Formula	System	Theory	Remark	Result
amorphous Hf2Si2O5N2	reaction Si-N + H2O → Si-OH + H-N of one molecule with one Si-N bond, at one 1.7 Å bond picked as typical, with the attacked Si bonded to 2 O and 2 N, and the leaving N to 3 Si at angles of 122° and 123° to the bond	r²SCAN on r²SCAN+rVV10 geometries	the same calculation in r2SCAN+rVV10 missed its lab check on reaction energies; a learned potential made the glass; other bonds change too; the search is unsure in glasses with a metal; the attacked bond doesn't fully break	reaction energy (from the free gas and the empty glass, negative if favourable) 0.54 eV
the reaction Mo(CO)6* → Mo(CO)5* + CO* on Mo(111)	-	RPBE//rev-vdW-DF2	this method puts whole depositions too far uphill	reaction energy (each species adsorbed separately) -0.68 eV
RuH(PF2)(PF3)(ads) → RuH(PF3)(ads) + PF2(ads) on Ru(0001)	-	rev-vdW-DF2	this method puts whole depositions too far uphill; a bond is so stretched that an adsorbate may be little more than its pieces; a ligand is bound by another atom than usual	reaction energy (each species adsorbed separately) -0.09 eV
a-SiO2 slab with 4.1 surface OH per nm²	reaction [C4H12NSi]* + Ru(C6H6)(chd) → [C4H12NSi]Ru(C6H6)* + chd (Ru(C6H6)(chd) = (benzene)(1,3-cyclohexadiene)ruthenium) at a full inhibitor layer of bis(dimethylamino)dimethylsilane (bound by SiMe2(NMe2)2 + H* → SiC4H12N* + C2H7N; 2.1 per nm²), supercell area of 1.45 nm²	HSE06-D3(BJ)//r²SCAN+rVV10	not checked against measurements; one patch of a glass that a learned potential made; the separated products may be too high; the slab has a lower form	reaction energy (from the separated reactants to the separated products) 2.55 eV
amorphous HfO2 with 6.7 OH per nm²	reaction [C4H10O3P]H* + Hf(NMe2)4 → [C4H10O3P]Hf(NMe2)3* + HNMe2 (Hf(NMe2)4 = tetrakis(dimethylamido)hafnium) at a full inhibitor layer of butylphosphonic acid (bound by BuPO3H2 + OH* → PC4H10O3* + H2O; 3.3 per nm²), 1.19 nm² cell	ωB97M-V//r²SCAN+rVV10	not checked against measurements; one patch of a glass that a learned potential made	reaction energy (from the separated reactants to the adsorbed products) -1.63 eV
SiF2I* dissociation to SiFI* + F* on the CoSi(100) surface exposing both Co and Si	-	RPBE//rev-vdW-DF2	not checked against measurements	reaction energy (each species adsorbed separately) 0.55 eV
reaction Ru(acac)2(CO)* → Ru(acac)2* + CO* on Al-terminated RuAl(100)	acac: acetylacetonate	optB88-vdW//rev-vdW-DF2	this method puts whole depositions too far uphill	reaction energy (each species adsorbed separately) 0.85 eV
CH3CO(ads) → CH3(ads) + CO(ads) on Rh(111)	-	RPBE//rev-vdW-DF2	not checked against measurements	reaction energy (each species adsorbed separately) -0.25 eV
the reaction CHNH2* → CNH2* + H* on Si/Ti-terminated C54-TiSi2(131) (axes a < b < c)	-	RPBE//rev-vdW-DF2	not checked against measurements	reaction energy (each species adsorbed separately) 0.25 eV
clean AlN(000-1) 2x2, Al adatom model	reaction In(CH3)3(g) → In(CH3)2* + CH3* (dissociative adsorption; In(CH3)2 goes to the N rest atom and CH3 to the Al adatom) at an adatom and the nearest rest atom (bare Al and bare N), surface supercell of 1.00 nm²	ωB97M-V//r²SCAN+rVV10	not checked against measurements	reaction energy (from the separated reactants to the product, at the best site found) -2.51 eV
reaction MoH(Cp)* → MoH* + (Cp)* on Si-terminated hexagonal MoSi2(10-11)	-	r²SCAN+rVV10//rev-vdW-DF2	this method puts whole depositions too far uphill	reaction energy (each species adsorbed separately) 2.45 eV
H-transfer step from adsorbed CHNCH to the Ir(111) surface, CHNCH* → CHNC* + H*	-	optB88-vdW//rev-vdW-DF2	not checked against measurements	reaction energy (each species adsorbed separately) 0.14 eV
reaction Al(N(CH3)2)Cl* → AlCl* + N(CH3)2* on Al-terminated θ-CuAl2(001)	-	optB88-vdW//rev-vdW-DF2	this method puts whole depositions too far uphill	reaction energy (each species adsorbed separately) 0.85 eV
N(CH3)3* dissociation to CH3N(CH2)CH3* + H* on the RhAl(110) surface exposing both Al and Rh	-	RPBE//rev-vdW-DF2	not checked against measurements	reaction energy (each species adsorbed separately) 0.23 eV
elementary step Co(CO)3(NO)* + * → Co(CO)3* + NO* on Si-terminated CoSi2(111)	-	RPBE//rev-vdW-DF2	this method puts whole depositions too far uphill	reaction energy (each species adsorbed separately) -0.56 eV
otherwise H-passivated Si(001)-2×1 surface	reaction Br* + H* → HBr(g) (recombinative desorption) at the two atoms of one dimer (Si-Br and Ge-H), surface supercell of 2.36 nm²	RPBE//r²SCAN+rVV10	not checked against measurements	reaction energy (to the separated products) 2.09 eV
the reaction HMe-amd* → Me-amd* + H* on Al/Sc-terminated Al3Sc(111)	HMe-amd: N,N'-dimethylacetamidine, Me-amd: N,N'-dimethylacetamidinate	rev-vdW-DF2	not checked against measurements	reaction energy (each species adsorbed separately) -0.54 eV
reaction RuH2(PF3)2* → RuH(PF3)2* + H* on Ru/Si-terminated CsCl-type RuSi(110)	-	optB88-vdW//rev-vdW-DF2	this method puts whole depositions too far uphill	reaction energy (each species adsorbed separately) 0.10 eV
hydroxylated monoclinic ZrO2(-111) with 4.5 bridging OH nm⁻²	reaction O-H* + Hf(NMe2)4 → O-Hf(NMe2)3* + HNMe2 (Hf(NMe2)4 = tetrakis(dimethylamido)hafnium) at a full inhibitor layer of butanal (bound by butanal + H* → C4H9O*; 3.0 per nm²), supercell area of 1.33 nm²	rev-vdW-DF2//r²SCAN+rVV10	not checked against measurements	reaction energy (from the separated reactants to the adsorbed products) -0.69 eV
a-WO3 surface (4.1 OH nm⁻²) representing the native oxide of tungsten	reaction O-H* + Hf(MeCp)2Me(OMe) → O-Hf(MeCp)2Me* + MeOH (Hf(MeCp)2Me(OMe) = methoxo(methyl)bis(methylcyclopentadienyl)hafnium), supercell area of 1.46 nm²	optB88-vdW//r²SCAN+rVV10	not checked against measurements; one patch of a glass that a learned potential made	reaction energy (from the separated reactants to the adsorbed products) -1.56 eV; reaction energy (from the separated reactants to the separated products) -0.94 eV; desorption energy of the gaseous product 0.61 eV
clean Ge(001)-2×1, with its top layer of Sb	reaction 2 Sb (top layer) → Sb2(g) + a dimer vacancy (desorption of a group V dimer) at the two atoms of one dimer (bare Sb and bare Sb), 2.56 nm² cell	HSE06-D3(BJ)//r²SCAN+rVV10	not checked against measurements; for the first to leave a perfect terrace	reaction energy (to the separated products) 5.92 eV
MoNF2* → MoF2* + N* on the Mo/N-terminated β-Mo2N(001) surface	-	RPBE//rev-vdW-DF2	this method puts whole depositions too far uphill	reaction energy (each species adsorbed separately) 0.19 eV
a-Al2O3 slab with 7.2 surface OH per nm²	reaction O-H* + MoCp2H2 → O-MoH2(C5H5)* + CpH (MoCp2H2 = bis(cyclopentadienyl)dihydridomolybdenum) at a full inhibitor layer of acetylacetone (enol) (bound by Hacac + OH* → C5H7O2* + H2O; 3.6 per nm²), less one molecule per cell,, supercell area of 1.11 nm²	optB88-vdW//r²SCAN+rVV10	not checked against measurements; one patch of a glass that a learned potential made; the slab has a lower form	reaction energy (from the separated reactants to the adsorbed products) 1.55 eV
reaction Ti(CH3CH(CH3)O)2N* + H* → Ti(CH3CH(CH3)O)N* + CH3CH(CH3)OH* on N/Ti-terminated TiN(100)	-	RPBE//rev-vdW-DF2	this method puts whole depositions too far uphill	reaction energy (each species adsorbed separately) 1.46 eV
HfSiO4 (amorphous)	reaction Hf-O + H2 → Hf-H + H-O of one molecule with one Hf-O bond, site-averaged over 3 representative bonds	rev-vdW-DF2 on r²SCAN+rVV10 geometries	the same calculation in r2SCAN+rVV10 missed its lab check on reaction energies; a learned potential made the glass; the search is unsure in glasses with a metal; at some sites the attacked bond doesn't fully break	reaction energy (from the free gas and the empty glass, negative if favourable) 1.40 eV
H atom transfer from adsorbed CHCHCH to the Si-terminated (112) surface of tetragonal WSi2, leaving CHCHC*	-	RPBE//rev-vdW-DF2	not checked against measurements	reaction energy (each species adsorbed separately) -0.52 eV
splitting of surface-bound CH3CH2CH3 into surface-bound CH3CH2CH2 and one hydrogen adatom on the nickel/silicon-terminated (010) face of NiSi (b the shortest axis, c the longest)	-	rev-vdW-DF2	not checked against measurements	reaction energy (each species adsorbed separately) -0.56 eV
CH2OH(ads) → CH2(ads) + OH(ads) on Co(0001)	-	rev-vdW-DF2	not checked against measurements	reaction energy (each species adsorbed separately) -0.91 eV
CH3CH* dissociation to CH2CH* + H* on the IrAl(110) surface exposing both Al and Ir	-	optB88-vdW//rev-vdW-DF2	not checked against measurements	reaction energy (each species adsorbed separately) -0.38 eV
GaAs (110) surface, otherwise clean	reaction CH3* + H* → CH4(g) (recombinative desorption) at two bonded surface atoms (Ga-CH3 and As-H), surface supercell of 1.35 nm²	rev-vdW-DF2//r²SCAN+rVV10	not checked against measurements	reaction energy (to the separated products) -0.29 eV; reaction energy (to the adsorbed products, before desorption) -0.43 eV; desorption energy of the gaseous product 0.14 eV
surface decomposition of SiBr2Cl2* to SiBrCl2* + Br* on the Si termination of Mo5Si3(110)	-	rev-vdW-DF2	not checked against measurements	reaction energy (each species adsorbed separately) -1.84 eV
adsorbate-free GaN(10-10)	reaction Be (adatom) + Ga (top layer) → Be (top layer) + Ga (adatom) (an adatom's exchange into the top layer), surface supercell of 1.32 nm²	HSE06-D3(BJ)//r²SCAN+rVV10	not checked against measurements	reaction energy -2.00 eV